Computed values

| Compound | Space group | Method | Remark | Excess enthalpy over a mechanical mixture of C2/c BaHfSiO₅ and C2/c BaZrSiO₅ [meV atom⁻¹] |
|---|---|---|---|---|
| triclinic Ba₂HfO₁₀Si₂Zr | P-1 | OFR2 | doubtful: the cell and its end members may not have kept one structure | -10.14 |